Relaxed structures from a DFT study of CoCp2 adsorbed on GaN(0001), with OH on three in four of the top Ga atoms and H2O on the rest

They can include metastable forms and reference structures, such as a clean host or a free molecule. Learned potentials proposed many of the starting structures, and made any amorphous part.

A slab (C10CoGa48H34N48O12, net moment 1 μB), relaxed in r2SCAN+rVV10 with the first 57 atoms held:
153
Lattice="11.0056 0 0 -5.5028 9.5311 0 0 0 33" pbc="T T F"
H 1.828 0.011 5
H -0.904 1.588 5.001
H 1.827 3.166 5.001
H 7.331 3.188 5
H 4.599 4.765 5.001
H 7.33 6.343 5
H 1.828 6.365 5.001
H -0.904 7.942 5.001
H 1.827 9.52 5.001
N 7.339 0.003 6.021
N 4.586 1.588 5.954
N 10.085 1.588 6.021
N 1.836 3.18 6.021
N 7.339 3.174 6.02
N -0.917 4.766 5.954
N 4.582 4.765 6.021
N -3.667 6.357 6.02
N 1.836 6.351 6.021
N -0.921 7.942 6.021
N 4.586 7.942 5.954
N -3.667 9.528 6.02
Ga 3.708 0.068 6.604
Ga 0.917 1.588 6.64
Ga 6.341 1.589 6.604
Ga 3.708 3.109 6.604
Ga -1.795 3.245 6.604
Ga 0.839 4.766 6.604
Ga 6.42 4.765 6.64
Ga -1.795 6.286 6.604
Ga 3.708 6.422 6.604
Ga 0.917 7.942 6.64
Ga 6.342 7.943 6.604
Ga 3.708 9.463 6.603
N 3.668 0 8.56
N 9.171 0 8.56
N 0.917 1.589 8.56
N 6.42 1.589 8.56
N -1.834 3.177 8.56
N 3.668 3.177 8.56
N 0.917 4.766 8.56
N 6.42 4.766 8.56
N -1.834 6.354 8.56
N 3.668 6.354 8.56
N -4.586 7.943 8.56
N 0.917 7.943 8.56
Ga 1.834 0 9.198
Ga 7.337 0 9.198
Ga -0.917 1.589 9.198
Ga 4.586 1.589 9.198
Ga 1.834 3.177 9.198
Ga 7.337 3.177 9.198
Ga -0.917 4.766 9.198
Ga 4.586 4.766 9.198
Ga -3.668 6.354 9.198
Ga 1.834 6.354 9.198
Ga -0.917 7.943 9.198
Ga 4.586 7.943 9.198
N -0.913 1.602 11.137
N 1.835 3.174 11.147
N 7.336 3.163 11.149
N -0.917 4.775 11.145
N 4.586 4.769 11.146
N 7.339 6.341 11.137
N 1.827 6.357 11.146
N -0.913 7.942 11.15
N 4.585 7.955 11.141
N -3.665 9.525 11.134
N 4.59 1.59 11.158
N 1.823 9.528 11.155
Ga 9.166 0.022 11.769
Ga 0.919 1.576 11.775
Ga 6.418 1.583 11.826
Ga -1.832 3.192 11.79
Ga 3.671 3.176 11.782
Ga 0.913 4.766 11.786
Ga 6.428 4.753 11.781
Ga -1.838 6.358 11.803
Ga 3.663 6.367 11.762
Ga -4.577 7.932 11.766
Ga 0.913 7.939 11.818
Ga -1.835 9.528 11.792
N 9.178 0.041 13.709
N 0.932 1.566 13.711
N -1.829 3.205 13.73
N 6.42 4.735 13.72
N 0.921 4.756 13.738
N 3.674 6.386 13.713
N 6.425 7.92 13.704
N -1.844 9.53 13.731
N 6.414 1.571 13.808
N 3.67 3.194 13.751
N -1.854 6.36 13.751
N 0.916 7.923 13.775
Ga 1.825 3.164 14.297
Ga 4.596 4.788 14.275
Ga 4.597 7.98 14.252
Ga -0.899 1.625 14.354
Ga 4.561 1.579 14.399
Ga 7.358 3.167 14.4
Ga -0.916 4.783 14.403
Ga 1.847 6.337 14.389
Ga 7.318 6.338 14.383
Ga -0.937 7.946 14.402
Ga -3.67 9.509 14.371
Ga 1.857 9.507 14.405
O 4.223 1.656 16.218
O -0.624 1.804 16.165
O 1.884 2.877 16.223
O 7.635 3.311 16.222
O 4.577 5.041 16.201
O -0.697 5.078 16.206
O 2.167 6.098 16.198
O 6.969 6.217 16.206
O -1.026 8.156 16.225
O 4.67 8.224 16.179
O -3.957 9.362 16.203
O 2.23 9.353 16.213
H 2.706 2.31 16.41
H 3.698 5.493 16.417
H 5.377 5.618 16.403
H 3.851 8.745 16.424
H 5.532 8.73 16.376
H 1.045 2.392 16.456
H 7.384 5.393 16.513
H 4.282 0.762 16.589
H 9.586 2.169 16.578
H 1.422 5.621 16.594
H -0.967 7.28 16.636
H -3.297 8.749 16.563
H 6.942 2.885 16.74
H -1.258 4.503 16.737
H 1.551 8.832 16.662
H 8.718 0.755 18.237
H 3.25 6.978 18.223
H 0.402 0.749 18.282
H 5.951 7.028 18.29
C 9.331 0.796 19.126
C 3.86 6.954 19.114
C -0.234 0.782 19.155
C 5.3 6.987 19.152
Co 4.545 8.642 20.114
C 3.392 6.925 20.444
C 0.187 0.832 20.506
C 8.87 0.807 20.458
C 5.713 6.934 20.506
H 7.841 0.78 20.78
H 2.361 6.933 20.759
H 1.206 0.819 20.858
H 6.73 6.961 20.864
C 10.021 0.767 21.315
C 4.537 6.978 21.307
H 9.999 0.736 22.394
H 4.508 7.005 22.386

A slab (C10CoGa48H34N48O12, net moment 1 μB), relaxed in r2SCAN+rVV10 with the first 57 atoms held:
153
Lattice="11.0056 0 0 -5.5028 9.5311 0 0 0 33" pbc="T T F"
H 1.828 0.011 5
H -0.904 1.588 5.001
H 1.827 3.166 5.001
H 7.331 3.188 5
H 4.599 4.765 5.001
H 7.33 6.343 5
H 1.828 6.365 5.001
H -0.904 7.942 5.001
H 1.827 9.52 5.001
N 7.339 0.003 6.021
N 4.586 1.588 5.954
N 10.085 1.588 6.021
N 1.836 3.18 6.021
N 7.339 3.174 6.02
N -0.917 4.766 5.954
N 4.582 4.765 6.021
N -3.667 6.357 6.02
N 1.836 6.351 6.021
N -0.921 7.942 6.021
N 4.586 7.942 5.954
N -3.667 9.528 6.02
Ga 3.708 0.068 6.604
Ga 0.917 1.588 6.64
Ga 6.341 1.589 6.604
Ga 3.708 3.109 6.604
Ga -1.795 3.245 6.604
Ga 0.839 4.766 6.604
Ga 6.42 4.765 6.64
Ga -1.795 6.286 6.604
Ga 3.708 6.422 6.604
Ga 0.917 7.942 6.64
Ga 6.342 7.943 6.604
Ga 3.708 9.463 6.603
N 3.668 0 8.56
N 9.171 0 8.56
N 0.917 1.589 8.56
N 6.42 1.589 8.56
N -1.834 3.177 8.56
N 3.668 3.177 8.56
N 0.917 4.766 8.56
N 6.42 4.766 8.56
N -1.834 6.354 8.56
N 3.668 6.354 8.56
N -4.586 7.943 8.56
N 0.917 7.943 8.56
Ga 1.834 0 9.198
Ga 7.337 0 9.198
Ga -0.917 1.589 9.198
Ga 4.586 1.589 9.198
Ga 1.834 3.177 9.198
Ga 7.337 3.177 9.198
Ga -0.917 4.766 9.198
Ga 4.586 4.766 9.198
Ga -3.668 6.354 9.198
Ga 1.834 6.354 9.198
Ga -0.917 7.943 9.198
Ga 4.586 7.943 9.198
N -0.912 1.601 11.136
N 1.835 3.173 11.147
N 7.336 3.164 11.149
N -0.917 4.774 11.143
N 4.587 4.77 11.146
N 7.337 6.341 11.137
N 1.829 6.357 11.143
N -0.914 7.941 11.147
N 4.584 7.957 11.139
N -3.665 9.525 11.134
N 7.326 0 11.154
N 4.59 1.591 11.161
Ga 9.167 0.023 11.772
Ga 0.919 1.575 11.777
Ga 6.419 1.585 11.83
Ga -1.83 3.19 11.791
Ga 3.67 3.179 11.783
Ga 0.912 4.766 11.784
Ga 6.427 4.753 11.784
Ga -1.839 6.357 11.799
Ga 3.664 6.369 11.762
Ga -4.58 7.933 11.766
Ga 0.914 7.939 11.81
Ga -1.835 9.526 11.792
N 9.177 0.043 13.711
N 0.933 1.565 13.713
N -1.826 3.201 13.728
N 6.419 4.735 13.724
N 0.919 4.758 13.735
N -1.857 6.357 13.744
N 3.675 6.389 13.711
N 6.422 7.922 13.702
N -1.843 9.524 13.731
N 6.415 1.576 13.817
N 3.668 3.199 13.755
N 0.918 7.924 13.761
Ga 1.821 3.166 14.297
Ga 4.594 4.793 14.28
Ga 4.596 7.984 14.263
Ga -0.898 1.624 14.362
Ga 4.556 1.578 14.39
Ga 7.364 3.173 14.408
Ga -0.918 4.783 14.399
Ga 1.846 6.339 14.381
Ga 7.317 6.341 14.378
Ga -0.932 7.941 14.393
Ga -3.671 9.507 14.377
Ga 1.854 9.503 14.404
O 4.176 1.667 16.198
O -0.626 1.789 16.177
O 1.84 2.874 16.224
O 7.709 3.363 16.214
O -0.705 5.067 16.205
O 4.58 5.091 16.203
O 2.17 6.12 16.191
O 6.96 6.261 16.2
O -0.97 8.079 16.222
O 4.646 8.235 16.191
O 2.198 9.319 16.214
O -3.961 9.366 16.203
H 2.655 2.296 16.399
H 0.988 2.389 16.436
H 3.7 5.554 16.407
H 5.387 5.669 16.394
H 3.815 8.748 16.42
H 5.493 8.758 16.391
H 7.401 5.464 16.537
H 4.262 0.797 16.613
H 9.587 2.163 16.587
H 1.433 5.641 16.599
H -0.928 7.175 16.574
H -3.388 8.672 16.56
H 1.58 8.688 16.606
H -1.321 4.522 16.709
H 7.043 3.008 16.814
H 6.476 1.155 17.84
H 4.832 3.296 18.01
H -1.596 8.711 18.37
H 2.244 1.282 18.573
C 6.265 1.725 18.735
C 5.396 2.876 18.828
C -1.847 9.225 19.288
C 2.776 0.829 19.396
Co 4.697 1.333 20.015
C 6.8 1.469 20.017
C 5.393 3.313 20.169
H 7.465 0.662 20.281
H 4.819 4.132 20.573
C -1.364 8.916 20.578
C 2.728 1.224 20.748
H -0.665 8.134 20.829
C 6.197 2.397 20.919
H 2.18 2.061 21.152
C 3.629 0.378 21.471
H 6.359 2.432 21.986
H 3.851 0.45 22.525

A slab (C10CoGa48H34N48O12, net moment 1 μB), relaxed in r2SCAN+rVV10 with the first 57 atoms held:
153
Lattice="11.0056 0 0 -5.5028 9.5311 0 0 0 33" pbc="T T F"
H 1.828 0.011 5
H -0.904 1.588 5.001
H 1.827 3.166 5.001
H 7.331 3.188 5
H 4.599 4.765 5.001
H 7.33 6.343 5
H 1.828 6.365 5.001
H -0.904 7.942 5.001
H 1.827 9.52 5.001
N 7.339 0.003 6.021
N 4.586 1.588 5.954
N 10.085 1.588 6.021
N 1.836 3.18 6.021
N 7.339 3.174 6.02
N -0.917 4.766 5.954
N 4.582 4.765 6.021
N -3.667 6.357 6.02
N 1.836 6.351 6.021
N -0.921 7.942 6.021
N 4.586 7.942 5.954
N -3.667 9.528 6.02
Ga 3.708 0.068 6.604
Ga 0.917 1.588 6.64
Ga 6.341 1.589 6.604
Ga 3.708 3.109 6.604
Ga -1.795 3.245 6.604
Ga 0.839 4.766 6.604
Ga 6.42 4.765 6.64
Ga -1.795 6.286 6.604
Ga 3.708 6.422 6.604
Ga 0.917 7.942 6.64
Ga 6.342 7.943 6.604
Ga 3.708 9.463 6.603
N 3.668 0 8.56
N 9.171 0 8.56
N 0.917 1.589 8.56
N 6.42 1.589 8.56
N -1.834 3.177 8.56
N 3.668 3.177 8.56
N 0.917 4.766 8.56
N 6.42 4.766 8.56
N -1.834 6.354 8.56
N 3.668 6.354 8.56
N -4.586 7.943 8.56
N 0.917 7.943 8.56
Ga 1.834 0 9.198
Ga 7.337 0 9.198
Ga -0.917 1.589 9.198
Ga 4.586 1.589 9.198
Ga 1.834 3.177 9.198
Ga 7.337 3.177 9.198
Ga -0.917 4.766 9.198
Ga 4.586 4.766 9.198
Ga -3.668 6.354 9.198
Ga 1.834 6.354 9.198
Ga -0.917 7.943 9.198
Ga 4.586 7.943 9.198
N -0.913 1.601 11.135
N 1.836 3.174 11.149
N 7.336 3.164 11.149
N -0.917 4.775 11.146
N 4.587 4.769 11.146
N 7.339 6.341 11.137
N 1.827 6.357 11.146
N -0.913 7.942 11.149
N 4.584 7.955 11.139
N -3.666 9.525 11.133
N 4.59 1.591 11.158
N 1.823 9.529 11.154
Ga 9.167 0.021 11.77
Ga 0.918 1.575 11.774
Ga 6.419 1.583 11.826
Ga -1.831 3.189 11.79
Ga 3.673 3.178 11.783
Ga 0.912 4.766 11.788
Ga 6.428 4.753 11.782
Ga -1.837 6.359 11.802
Ga 3.664 6.368 11.762
Ga -4.58 7.931 11.764
Ga 0.913 7.94 11.817
Ga -1.835 9.528 11.791
N 9.178 0.039 13.708
N 0.93 1.564 13.708
N -1.827 3.199 13.729
N 6.421 4.735 13.721
N 0.92 4.756 13.745
N 3.674 6.385 13.71
N 6.422 7.919 13.7
N -1.844 9.53 13.729
N 6.414 1.573 13.808
N 3.672 3.197 13.756
N -1.853 6.361 13.75
N 0.916 7.925 13.774
Ga 1.825 3.16 14.291
Ga 4.597 4.793 14.283
Ga 4.595 7.979 14.261
Ga -0.899 1.62 14.361
Ga 4.561 1.58 14.395
Ga 7.36 3.168 14.398
Ga -0.918 4.781 14.4
Ga 1.848 6.34 14.386
Ga 7.318 6.34 14.379
Ga -0.936 7.947 14.401
Ga -3.672 9.506 14.366
Ga 1.858 9.508 14.408
O 4.226 1.637 16.22
O -0.635 1.78 16.178
O 1.891 2.837 16.208
O 7.637 3.325 16.222
O -0.744 5.028 16.214
O 4.585 5.085 16.205
O 2.205 6.139 16.19
O 6.97 6.24 16.201
O -1.01 8.175 16.223
O 4.646 8.224 16.188
O -3.965 9.363 16.191
O 2.237 9.386 16.212
H 2.713 2.266 16.39
H 3.711 5.562 16.407
H 5.395 5.659 16.394
H 3.821 8.749 16.418
H 5.5 8.737 16.384
H 1.054 2.355 16.452
H 7.374 5.416 16.52
H 4.297 0.73 16.563
H 9.571 2.151 16.577
H -3.357 8.702 16.555
H 6.98 2.845 16.739
H -1.417 4.52 16.683
H 1.473 5.718 16.66
H -0.966 7.31 16.656
H 1.57 8.867 16.678
H 0.62 4.256 18.082
H 0.237 0.953 18.26
H 3.289 3.872 18.262
H 2.888 0.641 18.515
C 1.202 4.27 18.993
C 2.623 4.057 19.092
C 0.772 0.919 19.198
C 2.195 0.759 19.335
Co 1.634 2.578 20.123
C 0.699 4.443 20.298
C 0.229 1.067 20.489
C 2.997 4.152 20.455
H -0.335 4.583 20.571
C 2.521 0.761 20.713
H 10.198 1.243 20.731
H 3.99 4.025 20.854
H 3.509 0.677 21.137
C 1.8 4.308 21.209
C 1.317 1.032 21.425
H 1.733 4.359 22.285
H 1.229 1.148 22.494

A slab (C10CoGa48H34N48O12, net moment 1 μB), relaxed in r2SCAN+rVV10 with the first 57 atoms held:
153
Lattice="11.0056 0 0 -5.5028 9.5311 0 0 0 33" pbc="T T F"
H 1.828 0.011 5
H -0.904 1.588 5.001
H 1.827 3.166 5.001
H 7.331 3.188 5
H 4.599 4.765 5.001
H 7.33 6.343 5
H 1.828 6.365 5.001
H -0.904 7.942 5.001
H 1.827 9.52 5.001
N 7.339 0.003 6.021
N 4.586 1.588 5.954
N 10.085 1.588 6.021
N 1.836 3.18 6.021
N 7.339 3.174 6.02
N -0.917 4.766 5.954
N 4.582 4.765 6.021
N -3.667 6.357 6.02
N 1.836 6.351 6.021
N -0.921 7.942 6.021
N 4.586 7.942 5.954
N -3.667 9.528 6.02
Ga 3.708 0.068 6.604
Ga 0.917 1.588 6.64
Ga 6.341 1.589 6.604
Ga 3.708 3.109 6.604
Ga -1.795 3.245 6.604
Ga 0.839 4.766 6.604
Ga 6.42 4.765 6.64
Ga -1.795 6.286 6.604
Ga 3.708 6.422 6.604
Ga 0.917 7.942 6.64
Ga 6.342 7.943 6.604
Ga 3.708 9.463 6.603
N 3.668 0 8.56
N 9.171 0 8.56
N 0.917 1.589 8.56
N 6.42 1.589 8.56
N -1.834 3.177 8.56
N 3.668 3.177 8.56
N 0.917 4.766 8.56
N 6.42 4.766 8.56
N -1.834 6.354 8.56
N 3.668 6.354 8.56
N -4.586 7.943 8.56
N 0.917 7.943 8.56
Ga 1.834 0 9.198
Ga 7.337 0 9.198
Ga -0.917 1.589 9.198
Ga 4.586 1.589 9.198
Ga 1.834 3.177 9.198
Ga 7.337 3.177 9.198
Ga -0.917 4.766 9.198
Ga 4.586 4.766 9.198
Ga -3.668 6.354 9.198
Ga 1.834 6.354 9.198
Ga -0.917 7.943 9.198
Ga 4.586 7.943 9.198
N -0.913 1.603 11.137
N 1.837 3.172 11.146
N 7.337 3.163 11.149
N -0.917 4.774 11.146
N 4.586 4.769 11.144
N 7.338 6.341 11.136
N 1.828 6.357 11.143
N -0.913 7.942 11.148
N 4.585 7.956 11.139
N -3.666 9.526 11.133
N 4.59 1.591 11.157
N 1.824 9.528 11.154
Ga 9.167 0.022 11.772
Ga 0.919 1.575 11.777
Ga 6.418 1.582 11.825
Ga -1.831 3.19 11.795
Ga 3.672 3.177 11.784
Ga 0.914 4.764 11.784
Ga 6.426 4.753 11.78
Ga -1.838 6.359 11.802
Ga 3.664 6.367 11.761
Ga -4.578 7.932 11.765
Ga 0.913 7.939 11.815
Ga -1.835 9.528 11.791
N 9.179 0.041 13.712
N 0.931 1.566 13.713
N -1.829 3.203 13.739
N 6.418 4.736 13.717
N 0.924 4.754 13.734
N -1.855 6.361 13.749
N 3.674 6.385 13.708
N 6.424 7.92 13.701
N -1.844 9.53 13.728
N 6.414 1.57 13.805
N 3.672 3.196 13.755
N 0.916 7.923 13.77
Ga 1.827 3.163 14.3
Ga 4.596 4.791 14.283
Ga 4.597 7.978 14.255
Ga -0.899 1.623 14.365
Ga 4.561 1.578 14.397
Ga 7.353 3.168 14.396
Ga -0.911 4.786 14.395
Ga 1.848 6.338 14.384
Ga 7.316 6.338 14.382
Ga -0.935 7.946 14.4
Ga -3.67 9.507 14.37
Ga 1.856 9.505 14.405
O 4.226 1.654 16.217
O -0.597 1.778 16.176
O 1.884 2.851 16.224
O 7.578 3.319 16.226
O -0.63 5.089 16.186
O 4.559 5.07 16.206
O 2.175 6.112 16.19
O 6.977 6.215 16.201
O -1.009 8.188 16.22
O 4.665 8.196 16.185
O -3.947 9.349 16.198
O 2.225 9.358 16.211
H 1.048 2.345 16.437
H 2.716 2.292 16.403
H 3.672 5.528 16.407
H 5.35 5.654 16.41
H 3.847 8.715 16.433
H 5.522 8.699 16.389
H 7.327 5.356 16.493
H 4.288 0.756 16.582
H 9.639 2.154 16.625
H 1.418 5.667 16.6
H -3.297 8.725 16.556
H 6.896 2.84 16.711
H -0.922 7.327 16.653
H 1.553 8.827 16.656
H -1.308 4.711 16.756
H 8.79 0.448 18.291
H 0.474 0.563 18.26
H 0.349 3.796 18.255
H 8.652 3.773 18.375
C -0.143 0.499 19.145
C 9.439 0.416 19.155
C -1.671 3.832 19.212
C -0.246 3.807 19.156
Co -0.863 2.129 20.155
C 0.33 0.434 20.497
C 9.032 0.433 20.51
C 0.266 3.864 20.494
C -2.034 3.768 20.579
H 1.363 0.465 20.807
H 1.309 3.872 20.77
H 8.013 0.439 20.867
H 7.966 3.713 20.966
C 10.208 0.423 21.341
C -0.834 3.815 21.373
H 10.216 0.429 22.42
H -0.792 3.791 22.451

A slab (C10CoGa48H34N48O12, net moment 1 μB), relaxed in r2SCAN+rVV10 with the first 57 atoms held:
153
Lattice="11.0056 0 0 -5.5028 9.5311 0 0 0 33" pbc="T T F"
H 1.828 0.011 5
H -0.904 1.588 5.001
H 1.827 3.166 5.001
H 7.331 3.188 5
H 4.599 4.765 5.001
H 7.33 6.343 5
H 1.828 6.365 5.001
H -0.904 7.942 5.001
H 1.827 9.52 5.001
N 7.339 0.003 6.021
N 4.586 1.588 5.954
N 10.085 1.588 6.021
N 1.836 3.18 6.021
N 7.339 3.174 6.02
N -0.917 4.766 5.954
N 4.582 4.765 6.021
N -3.667 6.357 6.02
N 1.836 6.351 6.021
N -0.921 7.942 6.021
N 4.586 7.942 5.954
N -3.667 9.528 6.02
Ga 3.708 0.068 6.604
Ga 0.917 1.588 6.64
Ga 6.341 1.589 6.604
Ga 3.708 3.109 6.604
Ga -1.795 3.245 6.604
Ga 0.839 4.766 6.604
Ga 6.42 4.765 6.64
Ga -1.795 6.286 6.604
Ga 3.708 6.422 6.604
Ga 0.917 7.942 6.64
Ga 6.342 7.943 6.604
Ga 3.708 9.463 6.603
N 3.668 0 8.56
N 9.171 0 8.56
N 0.917 1.589 8.56
N 6.42 1.589 8.56
N -1.834 3.177 8.56
N 3.668 3.177 8.56
N 0.917 4.766 8.56
N 6.42 4.766 8.56
N -1.834 6.354 8.56
N 3.668 6.354 8.56
N -4.586 7.943 8.56
N 0.917 7.943 8.56
Ga 1.834 0 9.198
Ga 7.337 0 9.198
Ga -0.917 1.589 9.198
Ga 4.586 1.589 9.198
Ga 1.834 3.177 9.198
Ga 7.337 3.177 9.198
Ga -0.917 4.766 9.198
Ga 4.586 4.766 9.198
Ga -3.668 6.354 9.198
Ga 1.834 6.354 9.198
Ga -0.917 7.943 9.198
Ga 4.586 7.943 9.198
N -0.914 1.602 11.136
N 1.836 3.174 11.147
N 7.337 3.163 11.149
N -0.918 4.774 11.145
N 4.585 4.769 11.145
N 7.338 6.34 11.136
N 1.827 6.358 11.145
N -0.913 7.941 11.148
N 4.584 7.955 11.14
N -3.666 9.525 11.134
N 4.591 1.591 11.157
N 1.824 9.528 11.155
Ga 9.167 0.022 11.772
Ga 0.917 1.576 11.774
Ga 6.419 1.583 11.827
Ga -1.831 3.191 11.794
Ga 3.671 3.177 11.783
Ga 0.912 4.766 11.785
Ga 6.426 4.753 11.782
Ga -1.839 6.357 11.802
Ga 3.663 6.368 11.763
Ga -4.579 7.931 11.765
Ga 0.913 7.939 11.817
Ga -1.834 9.529 11.788
N 3.661 0 13.725
N 9.18 0.041 13.711
N 0.929 1.568 13.709
N -1.828 3.202 13.736
N 6.417 4.734 13.719
N 0.919 4.758 13.736
N -1.857 6.359 13.748
N 3.673 6.387 13.713
N 6.423 7.919 13.702
N 6.414 1.57 13.808
N 3.67 3.195 13.755
N 0.915 7.924 13.774
Ga 1.823 3.165 14.292
Ga 4.594 4.79 14.283
Ga 4.597 7.979 14.26
Ga -0.898 1.623 14.365
Ga 4.56 1.579 14.398
Ga 7.356 3.167 14.398
Ga -0.917 4.784 14.405
Ga 1.846 6.338 14.388
Ga 7.316 6.337 14.384
Ga -0.939 7.945 14.394
Ga -3.669 9.509 14.359
Ga 1.858 9.505 14.408
O 4.221 1.639 16.221
O -0.623 1.789 16.181
O 1.87 2.882 16.219
O 7.614 3.317 16.223
O -0.689 5.09 16.204
O 4.551 5.061 16.206
O 2.17 6.118 16.196
O 6.965 6.194 16.203
O -1.038 8.14 16.219
O 4.668 8.221 16.192
O -3.946 9.374 16.184
O 2.245 9.36 16.211
H 2.678 2.304 16.404
H 3.668 5.526 16.405
H 5.351 5.638 16.408
H 5.527 8.723 16.385
H 3.848 8.752 16.422
H 1.025 2.407 16.457
H 7.34 5.341 16.486
H 4.278 0.737 16.575
H 9.581 2.132 16.599
H 1.426 5.65 16.606
H -0.984 7.256 16.616
H -3.255 8.817 16.572
H 6.947 2.842 16.732
H 1.599 8.802 16.661
H -1.266 4.546 16.75
H -3.231 7.255 18.14
H 0.765 0.845 18.21
H 3.22 1.865 18.637
H -0.872 8.428 18.712
C -2.829 7.452 19.123
C 1.208 1.058 19.17
C 2.505 1.576 19.394
C -1.592 8.069 19.432
Co -3.091 9.23 20.243
C 0.66 0.74 20.447
C -3.498 7.225 20.361
H 6.516 6.811 20.471
H 10.703 0.28 20.62
C 2.719 1.667 20.816
C -1.452 8.123 20.863
H 3.617 2.028 21.293
C -2.618 7.577 21.437
H -0.61 8.536 21.397
C 1.565 1.182 21.465
H 1.422 1.085 22.53
H -2.842 7.505 22.489

A slab (C10CoGa48H34N48O12, net moment 1 μB), relaxed in r2SCAN+rVV10 with the first 57 atoms held:
153
Lattice="11.0056 0 0 -5.5028 9.5311 0 0 0 33" pbc="T T F"
H 1.828 0.011 5
H -0.904 1.588 5.001
H 1.827 3.166 5.001
H 7.331 3.188 5
H 4.599 4.765 5.001
H 7.33 6.343 5
H 1.828 6.365 5.001
H -0.904 7.942 5.001
H 1.827 9.52 5.001
N 7.339 0.003 6.021
N 4.586 1.588 5.954
N 10.085 1.588 6.021
N 1.836 3.18 6.021
N 7.339 3.174 6.02
N -0.917 4.766 5.954
N 4.582 4.765 6.021
N -3.667 6.357 6.02
N 1.836 6.351 6.021
N -0.921 7.942 6.021
N 4.586 7.942 5.954
N -3.667 9.528 6.02
Ga 3.708 0.068 6.604
Ga 0.917 1.588 6.64
Ga 6.341 1.589 6.604
Ga 3.708 3.109 6.604
Ga -1.795 3.245 6.604
Ga 0.839 4.766 6.604
Ga 6.42 4.765 6.64
Ga -1.795 6.286 6.604
Ga 3.708 6.422 6.604
Ga 0.917 7.942 6.64
Ga 6.342 7.943 6.604
Ga 3.708 9.463 6.603
N 3.668 0 8.56
N 9.171 0 8.56
N 0.917 1.589 8.56
N 6.42 1.589 8.56
N -1.834 3.177 8.56
N 3.668 3.177 8.56
N 0.917 4.766 8.56
N 6.42 4.766 8.56
N -1.834 6.354 8.56
N 3.668 6.354 8.56
N -4.586 7.943 8.56
N 0.917 7.943 8.56
Ga 1.834 0 9.198
Ga 7.337 0 9.198
Ga -0.917 1.589 9.198
Ga 4.586 1.589 9.198
Ga 1.834 3.177 9.198
Ga 7.337 3.177 9.198
Ga -0.917 4.766 9.198
Ga 4.586 4.766 9.198
Ga -3.668 6.354 9.198
Ga 1.834 6.354 9.198
Ga -0.917 7.943 9.198
Ga 4.586 7.943 9.198
N -0.914 1.602 11.136
N 1.836 3.174 11.147
N 7.337 3.163 11.149
N -0.917 4.774 11.145
N 4.586 4.769 11.145
N 7.338 6.34 11.136
N 1.828 6.358 11.145
N -0.913 7.941 11.148
N 4.585 7.955 11.14
N -3.666 9.525 11.134
N 4.591 1.591 11.157
N 1.824 9.528 11.155
Ga 9.168 0.022 11.772
Ga 0.918 1.576 11.774
Ga 6.419 1.583 11.827
Ga -1.831 3.19 11.794
Ga 3.672 3.177 11.783
Ga 0.912 4.766 11.785
Ga 6.427 4.753 11.782
Ga -1.839 6.357 11.801
Ga 3.664 6.368 11.763
Ga -4.579 7.931 11.765
Ga 0.914 7.939 11.816
Ga -1.833 9.529 11.788
N 3.662 0 13.725
N 9.181 0.041 13.711
N 0.93 1.568 13.709
N -1.827 3.202 13.736
N 6.418 4.734 13.719
N 0.92 4.757 13.736
N -1.856 6.358 13.747
N 3.674 6.387 13.713
N 6.424 7.918 13.702
N 6.414 1.57 13.809
N 3.671 3.195 13.755
N 0.916 7.924 13.774
Ga 1.823 3.165 14.292
Ga 4.595 4.79 14.283
Ga 4.598 7.979 14.26
Ga -0.897 1.623 14.365
Ga 4.561 1.579 14.398
Ga 7.357 3.167 14.398
Ga -0.917 4.784 14.404
Ga 1.846 6.338 14.388
Ga 7.317 6.337 14.384
Ga -0.938 7.945 14.393
Ga -3.668 9.508 14.359
Ga 1.859 9.505 14.408
O 4.221 1.64 16.221
O -0.621 1.789 16.182
O 1.872 2.881 16.219
O 7.615 3.318 16.223
O -0.688 5.09 16.203
O 4.554 5.062 16.206
O 2.171 6.118 16.196
O 6.967 6.195 16.204
O -1.037 8.14 16.218
O 4.669 8.221 16.191
O -3.945 9.373 16.183
O 2.246 9.36 16.211
H 2.681 2.304 16.404
H 3.67 5.526 16.406
H 5.353 5.638 16.408
H 5.528 8.723 16.385
H 3.849 8.753 16.421
H 1.027 2.406 16.457
H 7.342 5.341 16.486
H 4.277 0.738 16.576
H 9.582 2.131 16.6
H 1.427 5.65 16.606
H -0.982 7.256 16.614
H -3.254 8.816 16.572
H 6.948 2.842 16.732
H 1.6 8.802 16.662
H -1.264 4.545 16.75
H -3.188 7.255 18.142
H 0.818 0.826 18.217
H 3.258 1.879 18.648
H -0.819 8.416 18.699
C -2.776 7.451 19.123
C 1.261 1.04 19.178
C 2.545 1.58 19.403
C -1.535 8.054 19.421
Co -3.041 9.217 20.248
C -3.439 7.212 20.369
C 0.705 0.718 20.458
H 6.577 6.794 20.48
H 10.75 0.253 20.623
C 2.761 1.641 20.825
C -1.402 8.126 20.853
H 3.658 2.001 21.306
C -2.555 7.555 21.437
H -0.559 8.543 21.384
C 1.6 1.164 21.476
H 1.457 1.063 22.54
H -2.77 7.479 22.491
